Calculated properties

Within r2SCAN on r2SCAN+rVV10 geometries, a C atom (in C5H7O2; bonded to H and 2 C) of the adsorbed product of the step Cu(acac)2 → Cu(acac)* + acac* on bare Al(111) (coverage 0.91 per nm²) (remark: the product may have lower forms) is found to have a Bader effective charge of carbon in the ground state of 0.08 e, an atoms-in-molecules (AIM) charge on C with the core vacancy present and its charge counted of -1.27 e and a gain in QTAIM electron population of the adsorbate due to the core hole (exaggerates the charge transfer) of 0.89. A C atom (in C5H7CuO2; bonded to H and 2 C, and to 2 W of the surface) of the adsorbed product of the step Cu(acac)2 → Cu(acac)* + acac* on bare (110)-oriented tungsten surface (θ = 0.88 nm⁻²) was studied in r2SCAN on r2SCAN+rVV10 geometries (remark: the product may have lower forms), where its Bader effective charge of carbon in the ground state equals -0.38 e, its atoms-in-molecules (AIM) charge on C with the core vacancy present and its charge counted equals -1.13 e and its gain in QTAIM electron population of the adsorbate due to the core hole (exaggerates the charge transfer) equals 0.81. Within r2SCAN, a rhodium atom occupying a silicon lattice site (Rh_Si) in 4H-silicon carbide (4H polytype, charge +1, on the Si site with 4 C at 1.89 to 1.90 Å, atom: C with 3 Si at 1.90 Å and 1 Rh at 1.97 Å, 2.0 Å from the defect) is found to have a ground-state partial charge on carbon from Bader analysis of -2.07 e and a Δq_Bader(C) relative to the pristine bulk of 0.66 e. A C atom (in CH3; bonded to 3 H, and to O of the surface) of reacted AlMe2(OiPr) (split into C4H10AlO (on Cu and O) and CH3 (on O)) on bare Cu2O(111) (coverage 0.81 per nm²) was studied in r2SCAN on r2SCAN+rVV10 geometries (remark: another termination may be more stable; the surface is metastable, as it has a lower form; includes a rearrangement of the slab; other products may be lower), where its Bader effective charge of carbon in the ground state equals 0.46 e. A C atom (bonded to 3 H and Si; one of 2 alike) of intact adsorbed SiMe2(NMe2)2 on (101) facet of SiO₂ in the α-cristobalite phase capped with 4.9 F per nm² (θ = 0.61 nm⁻²) was studied in r2SCAN on r2SCAN+rVV10 geometries, where its Bader effective charge of carbon in the ground state equals -0.76 e, its atoms-in-molecules (AIM) charge on C with the core vacancy present and its charge counted equals -1.40 e and its gain in QTAIM electron population of the adsorbate due to the core hole (exaggerates the charge transfer) equals 0.06. A C atom (in CH3AlCl; bonded to 3 H and Al) of the adsorbed product of the step O-H* + AlMe2Cl → O-AlMeCl* + CH4 on non-crystalline Ta₂O₅ carrying 4.7 OH per nm² of surface (θ = 0.79 nm⁻²) was studied in r2SCAN on r2SCAN+rVV10 geometries (remark: one small patch, and a learned potential made the glass; the surface is metastable, as it has a lower form; the product may have lower forms), where its Bader effective charge of carbon in the ground state equals -0.73 e, its atoms-in-molecules (AIM) charge on C with the core vacancy present and its charge counted equals -1.33 e and its gain in QTAIM electron population of the adsorbate due to the core hole (exaggerates the charge transfer) equals 0.10. Within r2SCAN on r2SCAN+rVV10 geometries, a C atom (in C2H6N; bonded to 3 H and N; one of 4 alike) of the adsorbed product of the step Hf(NMe2)3* → Hf(NMe2)2* + NMe2* (earlier: Hf(NMe2)4 dissociates at its bond to NMe2) on bare m-HfO₂(1̄11) surface (θ = 0.76 nm⁻²) (remark: the product may have lower forms) is found to have a Bader effective charge of carbon in the ground state of 0.35 e, an atoms-in-molecules (AIM) charge on C with the core vacancy present and its charge counted of -0.78 e, a gain in QTAIM electron population of the adsorbate due to the core hole (exaggerates the charge transfer) of 0.17 and a range of initial-state C 1s core-level shifts among like atoms (max − min) of 0.78 eV. A C atom (in C7H20NSi, which has no bond to the surface; bonded to 2 H, N and C; one of 2 alike) of reacted SiMe3(NEt2) (turned into C7H20NSi (with H from the slab, with no bond to the surface)) on hydroxylated anatase TiO2(001), with 4.7 terminal OH per nm² (coverage 0.78 per nm²) was studied in r2SCAN on r2SCAN+rVV10 geometries (remark: the real surface's full reconstruction is left out; other products may be lower), where its Bader effective charge of carbon in the ground state equals 0.28 e, its atoms-in-molecules (AIM) charge on C with the core vacancy present and its charge counted equals -0.79 e, its gain in QTAIM electron population of the adsorbate due to the core hole (exaggerates the charge transfer) equals 0.08 and its range of initial-state C 1s core-level shifts among like atoms (max − min) equals 0.12 eV. A C atom (in a molecule with no bond to the surface; bonded to 3 H and C; one of 2 alike) of intact adsorbed Ru(EtCp)2 on hydroxylated alpha-phase Al₂O₃ (0001) with 15.3 × 10¹⁴ bridging OH groups per cm² (θ = 0.73 nm⁻²) was studied in r2SCAN on r2SCAN+rVV10 geometries, where its Bader effective charge of carbon in the ground state equals -0.01 e, its atoms-in-molecules (AIM) charge on C with the core vacancy present and its charge counted equals -1.10 e, its gain in QTAIM electron population of the adsorbate due to the core hole (exaggerates the charge transfer) equals 0.05 and its range of initial-state C 1s core-level shifts among like atoms (max − min) equals 0.06 eV. A C atom (bonded to 3 H, and to Ru of the surface) of intact adsorbed CH3 on Ru(0001) with 1 ML of H in fcc sites (θ = 0.99 nm⁻²) was studied in r2SCAN on r2SCAN+rVV10 geometries (remark: at best metastable, as a reacted form is lower), where its Bader effective charge of carbon in the ground state equals -0.14 e, its atoms-in-molecules (AIM) charge on C with the core vacancy present and its charge counted equals -1.13 e and its gain in QTAIM electron population of the adsorbate due to the core hole (exaggerates the charge transfer) equals 0.68. Within r2SCAN on r2SCAN+rVV10 geometries, a C atom (bonded to 3 H and C) of intact adsorbed EtOH on C-type (bixbyite) In₂O₃(111) without adsorbates (θ = 0.56 nm⁻²) is found to have a Bader effective charge of carbon in the ground state of 0.03 e, an atoms-in-molecules (AIM) charge on C with the core vacancy present and its charge counted of -1.11 e and a gain in QTAIM electron population of the adsorbate due to the core hole (exaggerates the charge transfer) of 0.12. A C atom (in C4H13N2OTi; bonded to 3 H and N; one of 4 alike) of the adsorbed product of the step O-Ti(NMe2)3* + H2O → O-Ti(NMe2)2(OH)* + HNMe2 (earlier: Ti(NMe2)4 binds at O-H and loses NMe2 as HNMe2) on hydroxylated hexagonal La₂O₃(0001) (10.0 OH/nm²) (θ = 0.83 nm⁻²) was studied in r2SCAN on r2SCAN+rVV10 geometries (remark: one of several forms of this termination; the surface is metastable, as it has a lower form; the product may have lower forms; a little less sure, as it converged slowly), where its atoms-in-molecules (AIM) charge on C with the core vacancy present and its charge counted equals -0.73 e and its gain in QTAIM electron population of the adsorbate due to the core hole (exaggerates the charge transfer) equals 0.17. A C atom (in CH3AlCl; bonded to 3 H and Al) of reacted AlMe2Cl (split into CH3AlCl (on Si) and CH3 (on Si)) on clean silicon (111) surface with its 2×2 adatom–rest-atom reconstruction (θ = 0.65 nm⁻²) was studied in r2SCAN on r2SCAN+rVV10 geometries (remark: the real surface's full reconstruction is left out; other products may be lower), where its Bader effective charge of carbon in the ground state equals -0.80 e, its atoms-in-molecules (AIM) charge on C with the core vacancy present and its charge counted equals -1.36 e and its gain in QTAIM electron population of the adsorbate due to the core hole (exaggerates the charge transfer) equals 0.38. Within r2SCAN on r2SCAN+rVV10 geometries, a C atom (bonded to 3 H and N; one of 3 alike) of intact adsorbed NMe3 on bare m-ZrO₂(1̄11) surface (θ = 0.75 nm⁻²) is found to have a Bader effective charge of carbon in the ground state of 0.27 e, an atoms-in-molecules (AIM) charge on C with the core vacancy present and its charge counted of -0.81 e, a gain in QTAIM electron population of the adsorbate due to the core hole (exaggerates the charge transfer) of 0.14 and a range of initial-state C 1s core-level shifts among like atoms (max − min) of 0.29 eV. Within r2SCAN on r2SCAN+rVV10 geometries, a C atom (in C11H10Co2O5; bonded to O and Co, and to Pt of the surface; one of 3 alike) of the adsorbed product of the step CCTBA → CO* + C11H10Co2O5* (CCTBA dissociates at its Co-C bond) on bare (111)-oriented platinum surface (θ = 0.94 nm⁻²) (remark: the program warned about the relaxation's electronic state; the product may have lower forms) is found to have a Bader effective charge of carbon in the ground state of 0.93 e, an atoms-in-molecules (AIM) charge on C with the core vacancy present and its charge counted of 0.25 e, a gain in QTAIM electron population of the adsorbate due to the core hole (exaggerates the charge transfer) of 1.07 and a range of initial-state C 1s core-level shifts among like atoms (max − min) of 0.18 eV. an extra C atom in amorphous Ti35Si22N43 (in one cell, at the most stable site, with nearby atoms Si 1.85, Si 1.85, Si 1.86, Si 1.88 Å away) was studied in r2SCAN (remark: a most stable site has a host atom moved to another place, and a lower one may have been missed; a learned potential made the glass), where its atoms-in-molecules (AIM) net charge on the C atom equals -2.75 e, its partial atomic volume Ω_C (rough estimate) equals 5.2 Å³, its change in the cell's magnetic moment on adding C equals -2.04 μ_B and its maximum host-atom displacement (N atom) equals 3.21 Å. Within r2SCAN on r2SCAN+rVV10 geometries, a C atom (bonded to H, 2 C and Ru, and to Cu of the surface) of intact adsorbed Ru(EtCp)2 on bare (100)-oriented copper surface (θ = 0.99 nm⁻²) (remark: partly dissociated, with a bond stretched by over 18%) is found to have a Bader effective charge of carbon in the ground state of -0.17 e, an atoms-in-molecules (AIM) charge on C with the core vacancy present and its charge counted of -1.16 e and a gain in QTAIM electron population of the adsorbate due to the core hole (exaggerates the charge transfer) of 0.85. Within r2SCAN on r2SCAN+rVV10 geometries, a C atom (in C8H13Pt; bonded to 3 H and Pt; C-Pt 2.05 Å) of the adsorbed product of the step Pt(MeCp)Me3 → Pt(MeCp)Me2* + Me* on bare Rh(111) (coverage 1.01 per nm²) (remark: the product may have lower forms) is found to have a Bader effective charge of carbon in the ground state of -0.08 e. A C atom (bonded to H and 2 C, and to Ta of the surface) of intact adsorbed pyridine on bare (110)-oriented tantalum surface (θ = 0.81 nm⁻²) was studied in r2SCAN on r2SCAN+rVV10 geometries, where its Bader effective charge of carbon in the ground state equals -0.20 e, its atoms-in-molecules (AIM) charge on C with the core vacancy present and its charge counted equals -1.27 e and its gain in QTAIM electron population of the adsorbate due to the core hole (exaggerates the charge transfer) equals 0.85. Within r2SCAN on r2SCAN+rVV10 geometries, a C atom (in a molecule with no bond to the surface; bonded to 3 H and C; one of 3 alike) of intact adsorbed (3-aminopropyl)triethoxysilane on (0001) surface of β-Si₃N₄ with NH₂ and NH coverages of 6.0 and 6.0 nm⁻² (θ = 0.67 nm⁻²) is found to have a Bader effective charge of carbon in the ground state of 0.01 e, an atoms-in-molecules (AIM) charge on C with the core vacancy present and its charge counted of -1.12 e, a gain in QTAIM electron population of the adsorbate due to the core hole (exaggerates the charge transfer) of 0.05 and a range of initial-state C 1s core-level shifts among like atoms (max − min) of 0.38 eV. Within r2SCAN on r2SCAN+rVV10 geometries, a C atom (bonded to 3 H and N; one of 4 alike) of intact adsorbed W(NtBu)2(NMe2)2 on bare (111)-oriented iridium surface (θ = 0.63 nm⁻²) is found to have a Bader effective charge of carbon in the ground state of 0.33 e, an atoms-in-molecules (AIM) charge on C with the core vacancy present and its charge counted of -0.80 e, a gain in QTAIM electron population of the adsorbate due to the core hole (exaggerates the charge transfer) of 0.55 and a range of initial-state C 1s core-level shifts among like atoms (max − min) of 0.24 eV. A C atom (bonded to 3 H and C; one of 3 alike) of intact adsorbed tBuOH on clean CoSi₂(111) surface with Si–Co–Si trilayer termination (θ = 0.91 nm⁻²) was studied in r2SCAN on r2SCAN+rVV10 geometries (remark: the hole is probably overscreened in this small cell), where its atoms-in-molecules (AIM) charge on C with the core vacancy present and its charge counted equals -1.13 e and its gain in QTAIM electron population of the adsorbate due to the core hole (exaggerates the charge transfer) equals 0.29. A C atom (in C8H13Pt; bonded to 3 C) of reacted Pt(MeCp)Me3 (split into C8H13Pt (on Ge and Si) and CH3 (on Si)) on bare Si0.5Ge0.5(100), with buckled dimers (p(2×2)) (coverage 0.82 per nm²) was studied in r2SCAN on r2SCAN+rVV10 geometries (remark: one random arrangement of the alloy; other products may be lower), where its Bader effective charge of carbon in the ground state equals -0.12 e.